Formula; Space group; Functional; Remark; B_0 [GPa]
Li2ZnO4; I4_1/amd; MACE-MPA-0 (machine-learned potential); doubtful: the cell is unstable against strain in DFT; 72